First-principles data

At the r2SCAN level, Sc5Fe2Au (space group I4/mcm) shows a Vzz(Au) of 3.97 ×10²¹ V/m², an electric field gradient asymmetry η at the gold nucleus of 0.00, an absolute value of eQV_zz/h at the gold nucleus of 52.5 MHz and a highest ν_NQR(Au) of 26.3 MHz.